DFT results

DFT-r2SCAN gives the (101) surface of ThSi in Pnma (ending in Th over Th and Si) an outer atoms move out from slab middle (Th) of -0.29 Å.